Calculated properties

Formula; Space group; Case; Theory; net magnetization [μB/atom]
nickel zinc germanide Ni₂Zn₃Ge; No. 227; -; GGA-PBE; 0.00
lanthanum iron manganese oxide La₂FeMnO₆; No. 225; -; AM05; 0.57
AsVSe₄; No. 187; same cell size and shape as SbVSe₄; PBE+D3(BJ); 0.16
barium chromium nickel oxide BaCrNiO₄; No. 59; -; PBE+U; 0.57
niobium rhenium sulfide NbReS₄; No. 160; pressure: 1.5 GPa; PBE+D3(BJ); 0.04
bismuth manganese scandium oxide BiMn₂ScO₆; No. 146; -2.4% (0001) biaxial strain, out-of-plane dimension fixed; LDA+U; 0.80
Zr₂FeSe₂S₂; No. 8; +1% (001) biaxial strain, out-of-plane dimension fixed; LDA; 0.29
lithium vanadium selenide LiVSe₂; No. 166; -; HSE; 0.50
mercury manganese vanadium oxide HgMn₄V₃O₁₂; No. 148; -; r²SCAN; 1.05
Ba2FeTaO6; Fm-3m; -; GGA-PBEsol; 0.50
intermetallic Fe₂Pd; No. 139; -; GGA-PBE; 1.90
gadolinium silver phosphide GdAg₃P₃; No. 63; -; PBE+U; 0.00
intermetallic Eu₂GaAl₃; No. 166; -; WC; 2.39
L10 MnPd; No. 123; applied [100]–[001] shear of +3%; SCAN; 0.00
Co₂GeSi; No. 123; -; AM05; 0.21
HfTi2VO8; Cmmm; -; GGA-PBEsol; 0.08
intermetallic ScTiCu₂; No. 123; (001) biaxial strain, ε = -1.2%; r²SCAN; 0.16
ruthenium bismuth iron oxide RuBiFe₂O₆; No. 146; -; PBE+U; 0.09
intermetallic RuFe₅Pt₂; No. 65; applied [100]–[010] shear of +0.75%; GGA-PBE; 1.67
AgCu2FeF7; C2/c; -; PBE+U; 0.00
nickel gallium selenide NiGa₂Se₄; No. 121; (001) biaxial strain, ε = +0.5%; GGA-PBE; 0.28
MnP-type iron(III) phosphide; -; applied [010]–[001] shear of +2.25%; GGA-PBE; 0.00
intermetallic CoPtPdMn; No. 47; ε_[010] = -1.6%, uniaxial; GGA-PBE; 0.00
cobalt nickel platinum silicide Co₂Ni₂PtSi₃; No. 6; same cell size and shape as Co₂Ni₂GeSi₃; GGA-PBE; 0.11